Calculated properties

At the r2SCAN level, Zn₂V₅C₃ [R3̄m, rhombohedral] shows a V–C nearest-neighbor distance of 1.97 angstrom and a V–Zn nearest-neighbor distance of 2.73 angstrom.